Simulation summary

Rb<sub>2</sub>TeBr<sub>4</sub>I<sub>2</sub> (I4/m), (1 0 1)-oriented surface, 12.7 Å thick film by BEEF-vdW (remark: doubtful: it includes the strain energy of another functional's geometry) -> surface energy γ 0.11 J/m2
TiNb (Pm-3m), (1 1 0)-oriented surface, 9.1 Å thick film by r2SCAN -> electron work function 4.63 eV
AgCu4Al3 (P3m1), (11-20) surface, 5.5 Å film by vdW-DF2 -> computed band gap 0.00 eV
MoAl12 (Im-3), Nb substituting for Mo, 1 in 4 by r2SCAN+SOC (remark: doubtful) -> ΔE<sub>sub</sub> 0.55 eV
2H-ZnS, Zr<sub>Zn</sub>, 1/18 substitution by PBEsol (remark: doubtful: the moment doesn't fit the electron count, so bands are partly filled on this k-mesh) -> total spin moment per cell 1.75 μ_B, maximum site-projected spin moment 0.809 μ_B
CoPt<sub>3</sub> (I4/mmm), (1 0 0)-oriented surface, 7.6 Å thick film by r2SCAN+rVV10 (remark: doubtful: it includes the strain energy of another functional's geometry) -> surface energy γ 2.43 J/m2
CaGe<sub>2</sub>P<sub>2</sub> (R-3m), two-dimensional crystal, 2 ML by r2SCAN+rVV10 (remark: doubtful) -> electron work function 3.87 eV
Ta<sub>4</sub>W<sub>5</sub> (I4/mmm), (1 0 1)-oriented surface, 12.1 Å thick film by HSE06 -> computed band gap 0.00 eV
FeSc<sub>2</sub>Ge<sub>2</sub> (Immm) by r2SCAN -> magnetic moment per atom 0.32 μ_B/atom
La<sub>3</sub>SeO<sub>3</sub> (R-3), neutral V<sub>Se</sub>, supercell size: 28 atoms by r2SCAN -> average outward relaxation of the first-neighbor shell around the defect -0.029 Å, largest atomic shift in the host crystal 0.035 Å
W<sub>3</sub>MoSe<sub>7</sub>Te (Pm), neutral Te<sub>Se</sub> (site 6 of 7), supercell size: 24 atoms by HSE06+D3(BJ) -> computed maximum gap around the Fermi energy 1.357 eV, computed gap between the highest occupied and lowest unoccupied levels 1.357 eV
ZrNbTe<sub>4</sub> (C2/m), neutral Te<sub>Nb</sub>, 36-atom simulation cell, with respect to the elemental phases by rVV10 -> defect formation energy 1.86 eV
Ga<sub>2</sub>PSb (I-42d), (1 1 0)-oriented surface, 12.3 Å thick film by PBEsol+D3(BJ) -> ionisation energy 4.83 eV
Co3Ag2Cu3 (Cm), neutral Cu-on-Co antisite (next to 2 Ag, 4 Co and 6 Cu), 24-atom cell by r2SCAN -> average outward relaxation of the first-neighbor shell around the defect 0.003 Å, largest atomic shift in the host crystal 0.039 Å
BaPtZn (P6<sub>3</sub>/mmc), neutral Zn<sub>Pt</sub>, 36-atom simulation cell, with respect to the elemental phases by PBEsol -> defect formation energy 1.45 eV
NiPbF<sub>6</sub> (R-3), (10-10)-oriented surface, 6.0 Å thick film by PBEsol -> surface energy γ 0.52 J/m2
MgCdSSe (Pmn2<sub>1</sub>), (1 0 0)-oriented surface, 10.4 Å thick film by BLYP -> ionisation energy 5.78 eV
VMo<sub>7</sub> (R-3m), neutral antisite vanadium on the Mo sublattice (site 2 of 3), 32-atom simulation cell, V-rich chemical potentials by HSE06 (remark: doubtful: it includes the strain energy of another functional's geometry) -> defect formation energy -0.40 eV
Sr2PdAl (R3m), (11-20) surface, 13.1 Å film by r2SCAN -> surface energy γ 0.65 J/m2
ScNiZnAl (Imm2) by PET-OMat-S (machine-learned potential) -> cell volume per atom 14.9 Å^3/atom
TaNi5 (Cmmm), Ti substituting for Ta, 1 in 6 by BEEF-vdW (remark: doubtful: it includes the strain energy of another functional's geometry) -> ΔE<sub>sub</sub> -0.41 eV
TaNbVW (F-43m), (1 1 0)-oriented surface, 9.0 Å thick film by HISS+SOC (remark: doubtful: it includes the strain energy of another functional's geometry) -> surface energy γ 2.83 J/m2
Ge<sub>7</sub>Si<sub>5</sub> (Pm), neutral Si<sub>Ge</sub> (site 5 of 7), supercell size: 24 atoms by DD-RSH-CAM -> computed maximum gap around the Fermi energy 0.940 eV, computed gap between the highest occupied and lowest unoccupied levels 0.940 eV
RuCo<sub>6</sub> (R-3m), Fe<sub>Co</sub> (site 3 of 3), Fe doping level: 16.7% by r2SCAN -> DOS within ~0.4 eV of E<sub>F</sub> 0.859 states/eV per atom, spin polarisation in the vicinity of the Fermi level -45.75 %, total spin moment per cell 12.93 μ_B, maximum site-projected spin moment 2.901 μ_B